Calculations on a hexagonal LaCu2 (0001)/cubic ScPt3 (111) junction with r2SCAN+rVV10 yield a work of separation of 3.22 J/m², a shortest distance across of 2.44 Å and a contact potential of -0.605 eV. With a learned potential, on a structure that it relaxed and DFT didn't, we obtain for Hf4 Sc2 Ta3 (P6_3/mcm) (partner: MgO(001)) a work of adhesion to MgO(001) by a learned potential, on a structure that it relaxed and DFT didn't of 0.81 J/m², a wetting ratio with MgO(001) by a learned potential, on a structure that it relaxed and DFT didn't of 0.18 and an energy of the interface with MgO(001) by a learned potential, on a structure that it relaxed and DFT didn't of 2.56 J/m². Calculations on the Co (10-10)/1L-MoSe2 junction with r2SCAN+rVV10 yield a change of vacuum level on adding the sheet of -0.700 eV. With r2SCAN with HSE06 band edges, we obtain for the Sr/Ge (111) interface (remark: this method failed a lab check: a barrier's change between two nitrides or other such compounds on Si or Ge) an electron barrier of 0.648 eV and a hole barrier of 0.00486 eV. With r2SCAN, we obtain for Hf2 Mg1 Os1 (Fm-3m) a volume of 18.5 Å³/atom. With r2SCAN+rVV10 with HSE06 band edges, we obtain for cubic Co2MnSi (111) on a cubic C (110) substrate, lattice match 3 (remark: this method failed a lab check: a barrier's change between two metals on one substrate) an electron barrier of 4.27 eV and a hole barrier of 1.04 eV. With r2SCAN+rVV10, we obtain for an anti-ThCr2Si2-type Gd2BiO2 (101)/orthorhombic ZnSiN2 (010) junction (remark: this method failed a lab check: work of separation) a work of separation of 1.86 J/m². With r2SCAN, we obtain for the (11-20) surface of BaNb4O11 (P6322) a surface energy of 0.83 J/m2.